* a parallel bilayer of H-WTe2 on HfS2 in AbC BcB stacking, sites lettered from the bottom, anions in capitals, strained to a common lattice: optB86b-vdW (remark: not checked against measurements; rough, as the gap is nearly or fully closed) VBM relative to the vacuum level above -4.913 eV, conduction band edge with respect to the vacuum level above the slab -4.927 eV
* PtSSe (S-Pt-Se from the bottom) on PtSe2 bilayer in AbC BcA stacking, sites lettered from the bottom, anions in capitals, strained to a common lattice: r²SCAN+rVV10 (remark: not checked against measurements) energy of the top of the valence band measured from the vacuum level on the upper side, at 0.24 of the distance from Γ to K -5.169 eV, contribution of layer 1 from the bottom to the valence band maximum 65 %, contribution of layer 2 from the bottom to the valence band maximum 35 %, CBM energy vs. the upper vacuum level (at 0.50 of Γ→M) -4.256 eV, proportion of the conduction-band-edge state localised in layer 1 from the bottom 21 %, proportion of the conduction-band-edge state localised in layer 2 from the bottom 79 %
* bilayer of MoSiGeN4 (N-Si-N-Mo-N-Ge-N from the bottom) on MoSiGeN4 (N-Ge-N-Mo-N-Si-N from the bottom) in AbBcBbA BaAcAaB stacking, sites lettered from the bottom, anions in capitals: HSE06 on r²SCAN+rVV10 geometries (remark: not checked against measurements) VB edge position at Γ relative to E_vac on the upper side -6.143 eV, contribution of layer 1 from the bottom to the valence band maximum 50 %, contribution of layer 2 from the bottom to the valence band maximum 50 %, conduction band minimum at K relative to the top vacuum level -4.295 eV, proportion of the conduction-band-edge state localised in layer 1 from the bottom 50 %, proportion of the conduction-band-edge state localised in layer 2 from the bottom 50 %
* bilayer of GaSe-type GaInS2 (S-Ga-In-S from the bottom) on SnSe2 in AbC AbbA stacking, sites lettered from the bottom, anions in capitals, strained to a common lattice: optB86b-vdW (remark: not checked against measurements) VBM relative to the vacuum level above -6.240 eV, conduction band edge with respect to the vacuum level above the slab -5.584 eV
* an α-In2Se3-type monolayer of Ga2Se2Te (Se-Ga-Se-Ga-Te from the bottom), the polar form is the one with its fourfold metal below, in the reversed form with its fourfold metal above, on the polar form's lattice: PBEsol (remark: not checked against measurements) VBM relative to the vacuum level above -4.795 eV, conduction band edge with respect to the vacuum level above the slab -3.598 eV
* a CuInP2S6-type monolayer of CuAlP2Se6, relaxed from a polar start, dipole pointing up: PBEsol with spin-orbit coupling (remark: not checked against measurements; another form is lower than the polar one) VB edge position at Γ relative to E_vac on the upper side -5.253 eV, E_CBM(Γ) − E_vac (top side) -3.900 eV
* single PbTe sheet adopting the SnS crystal structure, relaxed from a polar start: r2SCAN (remark: not checked against measurements; it has no polar well) VBM relative to the vacuum level above -4.693 eV, conduction band edge with respect to the vacuum level above the slab -3.145 eV
* 3-layer stack of α-In2Se3-type Ga2Se3 (fourfold side down) in AbBcA BcCaB CaAbC stacking, sites lettered from the bottom, anions in capitals: r²SCAN+rVV10 (remark: not checked against measurements; rough, as the gap is nearly or fully closed) valence band edge relative to the vacuum level above the top surface (at 0.32 of the distance from Γ to M) -6.374 eV, contribution of layer 1 from the bottom to the valence band maximum 0.00 %, contribution of layer 2 from the bottom to the valence band maximum 0.00 %, contribution of layer 3 from the bottom to the valence band maximum 100 %, M-point conduction-band minimum (CBM) measured from the upper-surface vacuum level -6.356 eV, proportion of the conduction-band-edge state localised in layer 1 from the bottom 95 %